Q: What does DD-PBE0 on HSE06 geometries give for the silicon-zirconium pair (SiHf–ZrHf) in monoclinic hafnium oxide [P2$_{1}$/c] (charge +1, spin 1/2, about C1 symmetry, nucleus: Si with 5 O at 1.70 to 1.89 Å, part of the defect, 2.76 Å from the atom with the most spin)?
A: The net spin on the atom (in its Voronoi cell) is -0.007 electrons.

Q: What does PBEsol ΔSCF on HSE06 geometries give for an O atom (bonded to 2 Ga at 1.89 to 1.99 Å, 1 Al at 1.93 Å and 1 Zn at 2.16 Å; 3.0 Å from the defect's centre; 0.9 Å into the amorphous InGaZn4O7 from the interface) at an O vacancy with added F (charge +1; 0.3 Å into the amorphous Al2O3 from the interface) in a stack of amorphous Al2O3 on amorphous InGaZn4O7 (remark: atoms' shifts narrowly missed their lab check; one small model of the interface)?
A: The core-level O 1s binding-energy shift (relative to the mean line inside the amorphous InGaZn4O7 without the defect) is 1.78 eV, the initial-state part of the O 1s shift (relative to the mean line inside the amorphous InGaZn4O7 without the defect) is 1.32 eV and the final-state (screening) part of the O 1s shift (relative to the mean line inside the amorphous InGaZn4O7 without the defect) is 0.46 eV.

Q: What does PBE0-D3(BJ)/SMD//B3LYP-D4 with 12 explicit outer waters give for the aqueous-phase reaction of [In(H$_{2}$PO$_{4}$)$_{2}$(H$_{2}$O)$_{4}$]⁺ with H$_{2}$PO$_{4}$⁻ giving [In(H$_{2}$PO$_{4}$)$_{3}$(H$_{2}$O)$_{3}$] + H$_{2}$O (ligand, in any protonation state: phosphate) (remark: the same calculation in ωB97M-V/SMD missed its lab check; the method's mean absolute error on like measurements is 3.3 log units)?
A: The log10 of the binding constant at 25 °C is -0.4.

Q: What does RPBE ΔSCF on r2SCAN+rVV10 geometries give for a C atom (in C14H18Ru; bonded to 3 C) of reacted Ru(EtCp)2 (rearranged) on bare (0001)-oriented ruthenium surface (adsorption density 0.99 nm⁻²) (remark: not checked against measurements; other products may be lower)?
A: The core-level C 1s binding-energy shift (relative to C bonded to 3 C and Ru in gaseous Ru(EtCp)2, after adding the adsorbate-free surface's work function) is -0.91 eV.

Task: estimate the optB86b-vdW on r2SCAN geometries result for yttrium at the nickel position (YNi) in nickel disilicide [Fm$\bar{3}$m] (remark: not checked against measurements).
Answer: solution energy (against bulk Y and bulk Ni) 4.14 eV

Task: estimate the LC-ωPBE-D3(BJ)/SMD//B3LYP-D4 with no outer waters result for the formation of [Hf(C$_{6}$H$_{5}$O$_{3}$)(OH)(H$_{2}$O)$_{4}$]²⁺ from [Hf(OH)$_{2}$(H$_{2}$O)$_{6}$]²⁺ and C$_{6}$H$_{6}$O$_{3}$ with release of 3 H$_{2}$O in aqueous solution (ligand, in any protonation state: maltolate) (remark: not checked against measurements, and ωB97M-V/SMD's mean absolute error on binding constants is 9.3 log units).
Answer: log10 of the equilibrium constant at 25 °C 13.1

Q: What does PBEsol on rescaled r2SCAN geometries give for a suspended (111)-oriented film, 3.01 nm in thickness, of titanium aluminide [P4/mmm] (slab of 13 atomic layers, Miller indices based on the 4-atom cell) (remark: functionals differ widely on its moments)?
A: The density of states at the Fermi level is 0.944 states/(eV atom).

Task: estimate the r2SCAN result for Br on O's site in bixbyite In2O3 [Ia-3] (net spin 0 μB at charge +3 and 1 μB at charge +2) (remark: one charge would lose its carrier to a band; the host also self-traps holes; such energies were too low in their lab check).
Answer: vertical photoionization energy (hole release from charge +3) 1.25 eV

Q: What does HSE06 on r2SCAN geometries give for a Ga atom (bonded to 4 O at 1.85 to 1.91 Å) (the higher in coupling of 2 such) in amorphous oxide with a metal composition of In:Ga:Zn = 1:2:1 (defect-free, melt-quenched sample 5) (remark: such values missed their lab check; a learned potential made the glass)?
A: The quadrupole coupling C_Q of ⁷¹Ga is 22.5 MHz.

Q: What does r2SCAN give for Ga at the Σ9 (221)[1-10] symmetric tilt grain boundary in fcc Cu (substituting for Cu 0.5 Å from the boundary plane, one solute atom per 0.77 nm²) (remark: this method missed its lab check)?
A: The segregation energy from a substitutional site in bulk Cu (negative if bound) is -0.10 eV.

Q: What does r2SCAN molecular dynamics give for one impact of a neutral 35 eV Ar atom on p(2×2)-reconstructed Si(100) (initially bare, buckled dimers) after an uptake of 10.2 Cl atoms nm⁻² (polar angle 0°, aim 0.1 Å from highest Si, trajectory clearing Cl at 1.0 Å above the top by 1.85 Å and Si at the top by 0.10 Å, T$_{slab}$ = 0 K, depth origin at the host's highest atom, positive downward) (remark: one trajectory, not a mean)?
A: The gain in potential energy (at 1 fs) is -0.02 eV, the gain in potential energy (at 6 fs) is 0.10 eV, the gain in potential energy (at 11 fs) is 1.02 eV, the gain in potential energy (at 16.2 fs) is 4.85 eV, the gain in potential energy (at 22 fs) is 14.22 eV and the gain in potential energy (at 26.4 fs) is 20.65 eV.

Q: What does PBE0-D3(BJ)//ωB97X-D3(BJ) give for gaseous Co(NH2)(iPr-amd) (name: amido(N,N'-diisopropylacetamidinato)cobalt) (remark: not checked against measurements)?
A: The vertical electron affinity is 0.08 eV, the adiabatic electron affinity is 0.36 eV and the anion vertical detachment energy is 0.86 eV.